First-principles data

* cubic Laves phase LuAl2 (space group Fd-3m): DFT (PBEsol) DOS within ~0.2 eV of EF 0.595 states/eV per atom, VRH shear modulus G 68.27 GPa, VRH-averaged elastic modulus E 163.0 GPa, elastic modulus C11 189.5 GPa, elastic modulus C12 38.22 GPa, elastic modulus C44 63.76 GPa
* LuO8V2Y (space group I-4m2, no. 119): PET-OMAD-S (machine-learned potential) cell volume per atom 13.0 Å³/atom